Computed values

K₄InBr₅ (001) surface in I4/m, #87, film 13.1 angstroms in thickness by DFT-HSE06 => mean nearest-neighbour (NN) spacing 3.249 Å, film thickness (nucleus to nucleus) 10.20 Å, min. internuclear distance 3.046 Å
LaTeO in Cmce by DFT-PBEsol => heat of formation -2.4 eV atom⁻¹
Mg₄RhNi in P4/mmm, #123, neutral Ni vacancy defect (VNi), relative to the pure elements, supercell of 24 atoms by DFT-HSE06 (remark: doubtful: it includes the strain energy of another functional's geometry) => formation energy E_f 0.8 eV
ordered K₀.₄Li₀.₆I in C2/m, #12, neutral K vacancy defect (VK), relative to the pure elements, supercell of 30 atoms by PET-OMat-S (machine-learned potential) => formation energy E_f 2.9 eV
YLuSc₂O₆ in R3, #146 by DD-PBE0 => computed largest spacing between adjacent energy levels near the Fermi level 6.944 eV, computed ε(lowest unoccupied) − ε(highest occupied) 6.944 eV
Pt3Ag5 in R-3m by HSE12s => electronic density of states near the Fermi level (within about 0.4 eV) 0.289 states/eV per atom
TiCuAl in I4mm, #107, Ag-on-Cu substitution (AgCu), 1/9 substitution by r²SCAN+rVV10 => energy of substitution 0.6 eV
In₅Ga₃P₄As₄ in Cm, #8, Ru-on-Ga substitution (RuGa) (site 2 of 3), 1/6 substitution by DFT-HSE06 (remark: doubtful) => cell spin magnetic moment 0.500 Bohr magnetons, largest single-site spin moment (m_max) 0.405 Bohr magnetons
HfMn8Al3 in P3m1, Zn substituting for Al (next to 3 Al, 1 Hf and 12 Mn), 1 in 9 by DFT-PBEsol => electronic density of states near the Fermi level (within about 0.4 eV) 1.050 states/eV per atom, spin polarization P close to the Fermi level 2.00 %, cell spin magnetic moment 1.761 Bohr magnetons, largest single-site spin moment (m_max) 0.827 Bohr magnetons
InGa₇AsP₇ in Pmm2, #25, two solute atoms near each other by SCAN0 (remark: doubtful: it includes the strain energy of another functional's geometry) => E_int of the pair (< 0 for attraction) 0.008 eV
KSrRhH₆ in F4̄3m, #216 by r²SCAN+D3(BJ)-ATM => atomic volume 13 Å³ per atom
CdZn₂S₃ in R3m, #160, Ga-on-Zn substitution (GaZn) (site 1 of 2), 1/8 substitution by r²SCAN+D3(BJ) => energy of substitution 1.7 eV
NbIrCuAl (110) surface in F4̄3m, #216, film 6.5 angstroms in thickness by DFT-r2SCAN => work function 4.6 eV
Ta4AuSiC2 in P-6m2, Cd substituting for Au, 1 in 4 by r²SCAN+SOC => electronic density of states near the Fermi level (within about 0.4 eV) 0.395 states/eV per atom
SrNiGeN (100) surface in P4/nmm, #129, film 7.5 angstroms in thickness by DFT-PBEsol => electronic density of states near the Fermi level (within about 0.2 eV) 0.240 states/eV per atom
CoPt3Cu3 in R3m, (11-20) surface, 6.6 Å film by DFT-r2SCAN => net magnetization 0.3 μB/atom